## diamond-cubic Ge in Fd-3m, Ru on Ge's site, at the measured lattice, charge -1, spin 1/2, about C3v symmetry, nucleus: Ge with 1 Ru at 2.37 Å and 3 Ge at 2.45 Å, 2.37 Å from the atom with the most spin
PBEsol on HSE06 geometries results
remark: sensitive to the k-mesh; rough, as it's sensitive to the k-mesh; the isotropic part lacks core polarization
isotropic component of the germanium-73 hyperfine tensor: -19.0 MHz
⁷³Ge dipolar hyperfine constant T (A∥ = a_iso + 2T): -2.20 MHz

## zinc-blende SiGe, vanadium interstitial, an ordered alloy, charge +1, spin 2, about Td symmetry, nucleus: Ge with 4 Si at 2.40 Å, 6.21 Å from the atom with the most spin, mean of 24 alike
r2SCAN on HSE06 geometries results
remark: the ground state is unsure; a mean over unlike nuclei or directions; the isotropic part lacks core polarization
isotropic component of the germanium-73 hyperfine tensor: -0.73 MHz
⁷³Ge dipolar hyperfine constant T (A∥ = a_iso + 2T): -0.05 MHz

## rutile germania, vanadium on the Ge site, charge 0, spin 1/2, about D2h symmetry, nucleus: Ge with 6 O at 1.87 to 1.92 Å, 2.89 Å from the atom with the most spin, mean of 2 alike
HSE06 results
remark: the isotropic part lacks core polarization
isotropic component of the germanium-73 hyperfine tensor: -25.9 MHz
⁷³Ge dipolar hyperfine constant T (A∥ = a_iso + 2T): -0.51 MHz